Simulation summary

ωB97M-V//ωB97X-D3(BJ) gives the gas-phase dissociation SiMeI2⁺ → SiI2 + CH3⁺ (remark: not checked against measurements) a dissociation energy at 0 K of 4.88 eV.